First-principles data

HSE06 run on monoclinic HfO2 (P21/c), Si on Hf's site next to Sn on Hf's site, charge +1, spin 1/2, about C1 symmetry, nucleus: O with 1 Si at 1.67 Å and 2 Hf at 2.21 to 2.76 Å, 2.14 Å from the atom with the most spin finished: isotropic hyperfine interaction with the oxygen-17 nucleus = -64.8 MHz, ¹⁷O dipolar hyperfine coupling T (A∥ = a_iso + 2T) = -55.8 MHz, ¹⁷O quadrupole coupling constant = 5.73 MHz, electric field gradient asymmetry parameter = 0.18, Voronoi spin population of the atom = 0.332 electrons, l = 0 projected spin population in the atom's PAW sphere = 0.010 electrons
HSE06 run on diamond cubic Si, Au on a lattice site next to a vanadium interstitial, charge 0, spin 1, about C3v symmetry, nucleus: Si with 4 Si at 2.36 to 2.42 Å and 1 V at 2.74 Å, 2.74 Å from the atom with the most spin, mean of 3 alike finished: Voronoi spin population of the atom = 0.064 electrons, p-projected spin magnetization within the atom's PAW sphere = 0.016 electrons, integrated d spin density inside the atomic PAW sphere = 0.002 electrons
ωB97M-V/SMD//B3LYP-D4 run on Si(NH2)2(OH)-NHSiH3 cluster model of silicon nitride at the fourth transition state of its aqueous Si-N bond cleavage by H3PO4, 2 further explicit waters, etchant at 1 mol/L, associative path; at this point: Si-N breaks finished: partial charge on the central Si from IAO population analysis = 1.83 e, IAO partial charge of the leaving nitrogen atom = -1.03 e
r2SCAN on r2SCAN+rVV10 geometries run on hydroxylated rutile SnO2(110) with terminal OH groups at 4.7 per nm² and bridging OH groups at 4.7 per nm², C atom (in C2F3O2; bonded to 3 F and C) of the adsorbed product of the step OH* + CF3COOH → O2CCF3* + H2O, surface concentration Γ = 0.78 nm⁻² (remark: the product may have lower forms) finished: C Bader charge (ground state) = 1.89 e, q_Bader(C) with the core hole (hole charge included) = 0.94 e, number of electrons gained by the adsorbate on core-hole formation from Bader analysis, which overestimates the charge transfer = 0.14
PBEsol ΔSCF on r2SCAN+rVV10 geometries run on α-cristobalite SiO2(101) with 4.9 single silanols per nm², C atom (in C8H17FeN2; bonded to 3 H and C; C-C 1.53 Å; one of 4 alike) of the adsorbed product of the step O-H* + Fe(iPr-amd)2 → O-Fe(iPr-amd)* + HiPr-amd (iPr-amd = N,N'-diisopropylacetamidinato), coverage 0.61 per nm² (remark: not checked against measurements; the product may have lower forms; less sure, as electrons probably drifted into a level that the hole pulls down) finished: XPS chemical shift of C 1s vs. C bonded to 4 H in CH4(g) = -0.86 eV
RPBE ΔSCF on r2SCAN+rVV10 geometries run on CoSi2(111) (bare, Si-Co-Si termination), C atom (bonded to O and Co; one of 7 alike) of intact adsorbed Co2(CO)8, surface concentration Γ = 0.91 nm⁻² (remark: its lab check passed, but had no case like this; at best metastable, as a reacted form is lower) finished: EB(C 1s) (EF = 0, calibrated to one experimental line) = 286.48 eV
DD-PBE0 on HSE06 geometries run on β-Si3N4, Tc atom occupying a Si lattice site, charge -2, spin 1/2, about C1 symmetry, nucleus: Si with 4 N at 1.65 to 1.76 Å, 3.03 Å from the atom with the most spin (remark: the isotropic part lacks core polarization) finished: ²⁹Si isotropic hyperfine coupling constant = -34.4 MHz, A_dip(²⁹Si) (A∥ = A_iso + 2A_dip) = -1.34 MHz
HSE06 run on zincblende InP (F-43m), H interstitial, 0 charge state, S = 1/2, near-C3v symmetry (remark: this charge is never the stable one) finished: sum of H atomic spin populations = 0.12 electrons, sum of In atomic spin populations = 0.50 electrons, sum of P atomic spin populations = 0.38 electrons
transition-state theory on RPBE-D3(0) on r2SCAN+rVV10 geometries run on one Br atom on free-standing graphene with a divacancy whose 4 rim atoms are replaced by N (remark: not checked against measurements; the atom probably desorbs more easily than it passes; rough, by a factor of ten or more; no tunnelling) finished: log10 of the rate constant in s⁻¹ for crossing the barrier through the sheet from the landing site at 25 °C = -49.7, log10 of the rate constant in s⁻¹ for crossing the barrier through the sheet from the landing site at 400 °C = -15.8
PBEsol on r2SCAN geometries run on RhAl (Pm-3m), Bi diffusion by exchange with a vacancy, substitutional on the Rh site, paired with V_Rh (remark: not checked against measurements; may not be converged with the cell's size) finished: vacancy–solute binding energy, positive for attraction = 0.39 eV
r2SCAN+rVV10 run on P on Se's site beside P on Se's site in the same plane in free-standing monolayer 2H-WSe2 (remark: not checked against measurements) finished: formation energy when neutral (from black P and solid Se) = 2.92 eV
HSE06 on r2SCAN geometries run on amorphous In-Zn oxide (In:Zn = 5:1), In atom (bonded to 5 O at 2.07 to 2.22 Å) (the higher in coupling of 2 such), defect-free, quenched sample 7 (remark: such values missed their lab check, which had only other elements; a learned potential made the glass) finished: ¹¹⁵In quadrupolar coupling constant C_Q = 386 MHz
HSE06 (relaxed in HSE06) run on substitutional N on the O site in amorphous In-Zn-O (In:Zn = 1:5), for EF at the conduction band minimum and ½N2 and ½O2 reservoirs, at the oxygen site formerly bound to zinc at 2.08 and 2.08 Å and indium at 2.20 and 2.31 Å (remark: a learned potential made the glass; not checked against measurements, and a related check on crystals missed; one site in one model; includes a lasting rearrangement of the glass) finished: charged-state formation energy (q = +1) = 5.07 eV
PBEsol on HSE06 geometries run on rutile TiO2 (P42/mnm), Os on Ti's site, charge +2, spin 1, about C2h symmetry, nucleus: O with 3 Ti at 1.90 to 1.97 Å, 5.44 Å from the atom with the most spin, mean of 2 alike finished: isotropic hyperfine interaction with the oxygen-17 nucleus = -1.44 MHz, ¹⁷O dipolar hyperfine coupling T (A∥ = a_iso + 2T) = -0.09 MHz, ¹⁷O quadrupole coupling constant = 0.98 MHz, Voronoi spin population of the atom = 0.001 electrons
HISS + one-dimensional multiphonon theory with HSE06 coupling run on α-Al2O3 (R-3c), Na on Al's site, net spin 2 μB at charge 0 and 1 μB at charge -1 (remark: the carrier changes its orbital on the way; from an extrapolated curve; near or past the s-wave limit, so it only shows fast capture; such values missed their lab check badly, and real capture can be far faster) finished: hole capture cross-section σp at 300 K via direct multiphonon emission, defect charge q = -1 before capture = 1.1e-13 cm²
r2SCAN run on Ga2O3 in the amorphous phase, O atom (bonded to 3 Ga; to 4 Ga without the defect; 2.06 Å from the defect) at an O vacancy holding one H (charge -1; as H on metal; the missing O was bonded to 3 Ga; nearest metals Ga at 1.9 Å, Ga at 2.0 Å, Ga at 2.2 Å, Ga at 3.0 Å and Ga at 3.2 Å) (remark: such values missed their lab check; a learned potential made the glass; metals trap two of the electrons) finished: nuclear quadrupole coupling constant C_Q of ¹⁷O = 4.75 MHz, quadrupolar asymmetry parameter ηQ = 0.67
LDA run on bilayer of α-In2Se3-type In2Te3 (fourfold side down) sliding from AbBcA BaAcB to AbBcA CbBaC stacking, stacking notation starts at the bottom, capitals mark anions (remark: not checked against measurements; rough, as the gap is nearly or fully closed; a layer's own planes slip at some shifts, so it may keep its form only by symmetry; a change to the β form may be easier than sliding) finished: sliding barrier (out of AbBcA CbBaC stacking) = 35.92 meV per unit cell, sliding barrier per area (out of AbBcA CbBaC stacking) = 2.281 meV/Å², sliding barrier (out of AbBcA BaAcB stacking) = 28.35 meV per unit cell
r2SCAN run on ZrSiO4 (I4_1/amd), Ru atom occupying a Si lattice site (remark: this charge state isn't settled) finished: QTAIM charge of the Ru atom with the defect in the +1 charge state = 1.94 e, QTAIM charge of the Ru atom with the defect in the 0 charge state = 1.71 e, QTAIM charge of the Ru atom with the defect in the -1 charge state = 1.45 e
RPBE//rev-vdW-DF2 run on the reaction CHOH* → COH* + H* on Ir(100) finished: energy barrier for the surface reaction from the adsorbed initial state = 0.54 eV
r2SCAN+rVV10 run on polar orthorhombic (Pca21) HfO2 with Y on 6.25% of the cation sites and compensating vacancies on 1.56% of the O sites, (001) film at +2% biaxial strain, one quasi-random Hf30Y2O63 cell, uniform polarization reversal with the polar and spacer layers swapping roles (remark: not checked against measurements; the path passes a structure below both polar states; probably an upper bound) finished: barrier height for polarization switching = 20.6 meV per formula unit
transition-state theory on r2SCAN+rVV10 run on single Cr adatom on clean MgO(100) (remark: this method missed its lab check on barriers) finished: per-path rate constant for hopping in the lowest-barrier direction at 25 °C = 2.6e+08 s⁻¹, per-path rate constant for hopping in the lowest-barrier direction at 100 °C = 1.5e+09 s⁻¹, per-path rate constant for hopping in the lowest-barrier direction at 250 °C = 1.1e+10 s⁻¹, per-path rate constant for hopping in the lowest-barrier direction at 400 °C = 3.1e+10 s⁻¹
rev-vdW-DF2 run on Al(CH3CH(CH2)CH3)(CH3) adsorbed at the Al termination of D0₂₃ ZrAl3(110) (remark: some starts fell apart, so it may be short-lived) finished: nearest-neighbor distance from adsorbate Al to surface Al = 2.66 Å, shortest Al-Zr distance (adsorbate Al, surface Zr) = 2.80 Å, shortest C-Al distance (adsorbate C, surface Al) = 2.22 Å, d_max(Al-C) within the adsorbate = 2.20 Å, maximum C-C bond length within the adsorbate = 1.54 Å
r2SCAN+rVV10 run on (Ca, Ti) co-doped layered hexagonal GaN with 8.33% Ca and 8.33% Ti on the cation sites, layers held flat, in-plane lattice fixed to that of wurtzite (0001) at +2% biaxial strain, one Ga40Ca4Ti4N48 special quasirandom structure finished: effective coordination of Ga atoms = 3.3, average bond length of Ga = 1.907 Å, effective coordination of Ca atoms = 4.4, average bond length of Ca = 2.213 Å, effective coordination of Ti atoms = 4.1, average bond length of Ti = 1.954 Å
PBEsol run on polar orthorhombic (Pca21) Hf0.25Zr0.75O2 with Mg on 3.12% of the cation sites and compensating vacancies on 1.56% of the O sites, stress-free, one quasi-random Zr24Hf7MgO63 cell (remark: not checked against measurements) finished: lattice parameter a = 5.241 Å, b-axis lattice parameter = 5.041 Å, unit-cell dimension along the c axis = 5.075 Å
ωB97X-D3(BJ) run on gaseous WCl5(NEt2)⁻, doublet, anion of: pentachloro(diethylamido)tungsten finished: shortest central atom–ligand distance d(W–Cl) = 2.354 Å, longest W(center)–Cl(ligand) distance = 2.408 Å, W-N internuclear distance = 1.934 Å, min ∠Cl-W-Cl = 88 degrees, maximum bond angle θ(Cl-W-Cl) = 177 degrees, smallest Cl–W–N bond angle = 91 degrees
r2SCAN+rVV10 on rescaled rev-vdW-DF2 geometries run on Sb in place of one Ru atom 4.2 Å below the Al/Ru-terminated RuAl(110) surface (remark: the same calculation in rev-vdW-DF2 missed its lab check on pure metals; the slab may have a lower magnetic state) finished: substitutional incorporation energy (Sb source: gaseous SbH3 minus 3/2 H2, Ru sink: crystalline Ru) = 0.28 eV
r2SCAN+rVV10 run on α-AlF3(01-12) at its sixfold-coordinated site, top Al atom (originally bonded to 6 F) carrying 1 acac (the surface has 1 F fewer), A = 1.92 nm² per surface cell finished: Bader charge on Al = 2.66 e, net Bader charge of all ligands = -0.81 e, distance the Al atom is displaced outwards = -0.07 Å, minimum Al-surface bond length = 1.79 Å, residual coordination number of the Al atom to the surface = 5
r2SCAN+rVV10 run on ZrSSe on HfSe2 with the S plane at the interface (S-Zr-Se upward), midway between AbC AbC and AbC BcA stacking, bottom-up stacking notation, uppercase anions, strained into a commensurate 1×1 cell (remark: not checked against measurements) finished: stacking energy relative to AbC AbC = 24.92 meV per unit cell, van der Waals gap (distance between facing atomic planes) = 3.214 Å, electrostatic potential difference (vacuum above minus vacuum below) = -98.3 mV
ωB97M-V/SMD//B3LYP-D4 with no outer waters and a literature proton hydration energy run on aqueous equilibrium [As(C2H4NO2)(OH)5]⁻ ⇌ [AsO3(C2H4NO2)]²⁻ + 2 H2O + H⁺, ligand, in any protonation state: glycinate (remark: this method missed its lab check; the method's mean absolute error on like measurements is 4.1 log units) finished: pK_a at 25 °C = 7.9, ΔG° of reaction at 25 °C = 45.4 kJ mol⁻¹
HSE06 on r2SCAN geometries run on AlP (F-43m), Si_P at the P core of the 30° Shockley partial dislocation, Burgers vector 1/6⟨112⟩, line along ⟨110⟩, glide plane (111), core structure: glide set, with its core atoms paired along the line, one defect per 15.5 Å of line (remark: the same calculation in r2SCAN missed its lab check in Si; includes the potential of a charged line, which depends on the cell) finished: defect–dislocation binding energy at EF = EV + 1.08 eV, positive for attraction = 1.13 eV, defect–dislocation binding energy at EF = EV + 1.72 eV, positive for attraction = 1.13 eV
r2SCAN on HSE06 geometries run on HfZrO4 (Pc), Sr atom occupying a Hf lattice site next to a W atom occupying a Hf lattice site, polar orthorhombic phase, Hf and Zr in alternate (001) planes, charge +1, spin 1/2, about C1 symmetry, nucleus: O with 2 Hf at 2.02 to 2.15 Å and 1 Zr at 2.16 Å, 4.56 Å from the atom with the most spin (remark: this charge is never the stable one) finished: ¹⁷O quadrupole coupling constant = 1.34 MHz, Voronoi spin population of the atom = 0.026 electrons
rev-vdW-DF2 run on CH3OH adsorbed on Cl-precovered Mo(110) with 5.3 Cl atoms per nm², lateral cell area: 1.12 nm² finished: net Bader charge of the adsorbate = 0.00 e, ΔWF on adsorption = -0.46 eV, highest harmonic vibrational frequency of the adsorbate = 3269 cm^-1